DFT results

| compound | case | theory | remark | initial-state Si 2p binding-energy shift caused by the defect (one atom 3.2 Å from the defect's centre) [eV] | initial-state O 1s binding-energy shift caused by the defect (one atom 3.2 Å from the defect's centre) [eV] | initial-state O 1s binding-energy shift caused by the defect (one atom 3.5 Å from the defect's centre) [eV] | initial-state O 1s binding-energy shift caused by the defect (one atom 3.6 Å from the defect's centre) [eV] | initial-state O 1s binding-energy shift caused by the defect (one atom 3.8 Å from the defect's centre) [eV] | initial-state Si 2p binding-energy shift caused by the defect (mean over 2 atoms 3.9 Å from the defect's centre) [eV] |
|---|---|---|---|---|---|---|---|---|---|
| SiO2 on Si(110) | interstitial H (charge -1; 1.1 Å into the amorphous SiO2 from the interface; nearest its centre are H at 0.0 Å, Si at 1.5 Å and O at 2.4 Å) in a stack | PBEsol on HSE06 geometries | atoms' shifts narrowly missed their lab check; one small model of the interface | -0.36 | -0.15 | -0.16 | -0.17 | -0.17 | -0.15 |